First-principles data

Calculations on LiGaO2 (lithium metagallate) (P41212) with DFT (PBEsol) yield a density of 4.027 g/cm^3, a ⟨d_NN⟩ of 1.862 angstrom, a unit-cell parameter a of 5.300 angstrom, a cell parameter along the c axis of 6.379 angstrom and an average distance from the Ga site to its 4 nearest neighbors of 1.852 angstrom. When LiGaO2 (orthorhombic, class 2mm, Pna21) is measured, the density is 4.19 g/cm³.

Calculations on hexagonal GST225 (P-3m1) (+2% uniaxial strain along [11-20], other dimensions held) with rev-vdW-DF2 (remark: doubtful: the gap is so narrow that the bands may be inverted) yield a m_e* of 0.10 mₑ.

With PBE+D3(BJ), we obtain for demicheleite-(Br) (BiSBr) (Pnma) (+2.25% uniaxial strain along [010]) a hole effective mass m_h* harmonically averaged over directions of 0.753 mₑ, an energy difference ΔE with respect to the unstrained lattice of 1.848 meV/atom and a uniaxial stress σ (positive in tension) of 0.983 GPa.

With PET-OMat-S (machine-learned potential), we obtain for β-platinic oxide (+1.2% biaxial strain in the (001) plane) a lowest Γ-point phonon frequency excluding acoustic modes (imaginary reported as negative) of 166.4 cm⁻¹.

With HSE06@PBE, we obtain for Pb2MgBr6 (P-3m1) (on the lattice of Ba2MgBr6) a computed direct gap E_g,dir of 3.906 eV.

With DFT (PBE), we obtain for YIn2N3 (Immm) (remark: doubtful: the gap is so narrow that the bands may be inverted) a hole effective mass m_h* harmonically averaged over directions of 0.461 mₑ.

With PBE+D3(BJ), we obtain for Si5C3Ge2 (I-4m2) (+1.6% biaxial strain in the (001) plane) (remark: doubtful) an energy difference ΔE with respect to the unstrained lattice of 3.541 meV/atom.

With PBE+rVV10L, we obtain for Ba2ZrHfO6 (Fm-3m) (remark: doubtful) a hole effective mass m_h* harmonically averaged over directions of 1.238 mₑ.